DFT results

Calculations on Na6AgAuO2 (P-6m2) with r²SCAN50 yield a calculated E_gap of 3.1 eV.
With PBEsol, we obtain for Be4SO7 (F-43m) (remark: doubtful: two programs disagree under PBEsol) a formation energy per atom of -2.1 eV per atom.